{"formula": "Rb2YZn3F12", "sg": "R-3m", "xc": "r2SCAN", "absorption of a small sphere in water (400 to 700 nm) [μm²/μm³]": 2.5, "absorption of a small sphere in water (700 to 1350 nm) [μm²/μm³]": 14}
{"formula": "AgCrF6 (silver chromium fluoride)", "sg": "P-1, No. 2", "xc": "r²SCAN+U+rVV10", "elastic constant (C24) [GPa]": 7.7, "elastic constant (C25) [GPa]": -13.4, "elastic constant (C26) [GPa]": -1.4, "elastic constant (C34) [GPa]": -12.4, "elastic constant (C35) [GPa]": 7.9, "elastic constant (C36) [GPa]": -2.3}
{"formula": "Cr3Al2B2 (chromium aluminum boride)", "sg": "Cmmm, No. 65", "xc": "r2SCAN", "elastic constant (C11) [GPa]": 360, "elastic constant (C12) [GPa]": 102, "elastic constant (C13) [GPa]": 66.7, "elastic constant (C22) [GPa]": 236, "elastic constant (C23) [GPa]": 100, "elastic constant (C33) [GPa]": 311}
{"formula": "intermetallic CaPd2Sn", "sg": "R-3m, No. 166", "xc": "r2SCAN", "interband ε2 (3 eV)": 5.8, "interband ε2 (5 eV)": 6.3}
{"formula": "intermetallic MgAg3Au2", "sg": "R32, No. 155", "xc": "r2SCAN", "states at Fermi level with spin-orbit coupling [per eV per atom]": 0.28}
{"formula": "Zn3(PO4)2", "sg": "P21/c, No. 14", "xc": "r2SCAN", "shear modulus [GPa]": 38.9, "Young's modulus [GPa]": 102, "Poisson ratio": 0.31, "density [g/cm³]": 4.42, "hydrostatic bulk modulus [GPa]": 85.1, "universal anisotropy index": 0.74, "observed": "Zn3(PO4)2 (monoclinic): density = 4 g/cm³ (288 K)"}
{"formula": "Y2PdAu3", "sg": "Pmm2", "xc": "r2SCAN", "width of hyperbolic range [eV]": 0.00, "mean interband ε2 from 800 to 2500 nm": 23}
{"formula": "intermetallic Mg2Ag2In", "sg": "C2/c, No. 15", "xc": "r2SCAN", "mean Bader basin volume (Mg) [Å³]": 6.8, "mean Bader basin volume (Ag) [Å³]": 26.7, "mean Bader basin volume (In) [Å³]": 29.2}